Simulation summary

## hcp Ru in P63/mmc, neutral Ru interstitial, 36-atom cell, from the pure elements
EAM (force field) results
formation energy E$_{f}$: 5.58 eV

## Ba2TiPbO6 in P4mm, neutral Ti interstitial, 30-atom cell, from the pure elements
vdW-DF-C09 results
remark: doubtful: it includes the strain energy of another functional's geometry
formation energy E$_{f}$: -2.72 eV

## W in Im$\bar{3}$m, neutral monovacancy (VW), supercell size: 32 atoms, reference: pure elements
PET-MAD-S 1.6 (machine-learned potential) results
formation energy E$_{f}$: 3.20 eV
measured: W (Im-3m): vacancy formation energy = 3.7 eV (quenched-in residual resistivity)

## Cd$_{6}$SSe$_{2}$Te$_{3}$ in P3m1, neutral selenium-on-tellurium antisite (SeTe) (site 3 of 3), supercell size: 36 atoms, reference: pure elements
PET-OMat-S (machine-learned potential) results
formation energy E$_{f}$: -0.38 eV

## L10 NiFe, neutral nickel monovacancy (VNi), supercell of 32 atoms, under iron-rich conditions
PBEsol results
formation energy E$_{f}$: 2.27 eV

## LiNbO3-type LiTaO$_{3}$, neutral oxygen self-interstitial (O$_{\mathrm{i}}$), supercell size: 40 atoms, reference: pure elements
MACE-MPA-0 (machine-learned potential) results
formation energy E$_{f}$: 1.81 eV

## Na4Mg4Sb3P in Cm, neutral Sb-on-P antisite, 48-atom cell, from the pure elements
PBEsol results
formation energy E$_{f}$: 0.05 eV

## GeBi$_{2}$Sb$_{2}$Te$_{7}$ in P3m1, neutral antimony monovacancy (VSb) (site 1 of 2), supercell size: 36 atoms, reference: pure elements
rev-vdW-DF2 results
formation energy E$_{f}$: 2.07 eV

## hexagonal NbWTe₄ in P6̄m2, neutral Nb self-interstitial, relative to the pure elements, supercell of 24 atoms
rev-vdW-DF2 results
formation energy E$_{f}$: 1.21 eV

## CuInSe$_{2}$ in P$\bar{4}$m2, neutral selenium monovacancy (VSe), supercell size: 32 atoms, reference: pure elements
r²SCAN+D4 results
formation energy E$_{f}$: 2.33 eV

## ZnGeN$_{2}$ in P3m1, neutral zinc-on-germanium antisite (ZnGe), supercell size: 36 atoms, reference: pure elements
PBE+D3 results
remark: doubtful: it includes the strain energy of another functional's geometry
formation energy E$_{f}$: 0.19 eV

## MgCdZnO3 in P3m1, neutral Li interstitial, 24-atom cell, from the pure elements
PBE results
formation energy E$_{f}$: 1.40 eV

## Al$_{6}$P$_{5}$As in Pmm2, neutral interstitial hydrogen (H$_{\mathrm{i}}$), supercell size: 24 atoms, reference: pure elements
r2SCAN results
remark: doubtful: it includes the strain energy of another functional's geometry
formation energy E$_{f}$: 2.06 eV

## Ba2ScTaO6 in Pmm2, neutral O vacancy (site 4 of 5), 30-atom cell, from the pure elements
PBE results
formation energy E$_{f}$: 6.18 eV

## ZnCr2O4 in I41/amd, neutral Li interstitial, 28-atom cell, from the pure elements
PBE results
formation energy E$_{f}$: 1.25 eV

## WMoSe$_{4}$ in P$\bar{6}$m2, neutral tungsten-on-molybdenum antisite (WMo), supercell size: 24 atoms, reference: pure elements
LDA results
remark: doubtful: it includes the strain energy of another functional's geometry
formation energy E$_{f}$: 0.46 eV